Computed values

At the rev-vdW-DF2 level, V_H× in HTi in Fm-3m (supercell size: 54 atoms, chemical potential limit: H-rich) (remark: doubtful: it includes the strain energy of another functional's geometry) shows a formation enthalpy of 0.75 eV.

At the LDA level, Cl₄N₄SnTiZr₂ in Fmm2 (remark: doubtful) shows a hole effective mass (harmonic mean over directions) of 0.607 m_e.

At the PBE+D3(BJ) level, an atomically thin sheet of Ga₂SSe in P6₃mc (4-layer) (remark: doubtful) shows an electron affinity χ of 3.74 eV.

According to LDA, Ag₂In₃NaS₆ in C2/m has an atomic volume of 19.1 Å3/atom.

According to PBEsol, Zr_W (site 2 of 3) in MoW₇ in P-4m2 (x_Zr = 3.57%) has a lattice parameter along the a axis of 5.056 Å, a c of 5.023 Å, an average nearest-neighbor distance at the 14-coordinate dopant site of 2.958 Å and a change in cell volume per atom of 0.764 %.

At the MACE-MPA-0 (machine-learned potential) level, Ge substituting for Si in Pt2Si in I4/mmm (1 in 8) (remark: doubtful) shows a ΔE_sub of 1.02 eV.

According to r2SCAN, C₂CdCoO₆ in R-3 has a ρ_calc of 4.671 g cm⁻³, an avg. NN distance rNN of 1.473 Å, a lattice parameter along the a axis of 4.806 Å, a c of 15.53 Å, a mean separation ⟨d⟩ between cadmium and its 6 closest neighbors of 2.311 Å and a mean separation ⟨d⟩ between cobalt and its 6 closest neighbors of 2.093 Å.

According to PBE, CdSeSn₂Te₂ in P2₁/m has a formation energy per atom of -0.32 eV/atom.